Computed values

## tetragonal Ru$_{3}$CoAl$_{4}$ (I4/mmm), (100) surface plane, 8.3 Å thick film
r2SCAN+rVV10 results
work function: 4.83 eV